DFT results

[B3LYP] Zn5Cd3S2Se4Te2 (Cm) (remark: doubtful: it includes the strain energy of another functional's geometry): energy of mixing from Cd4SSe2Te and Zn4SSe2Te in the Amm2 structure = 17.85 meV/atom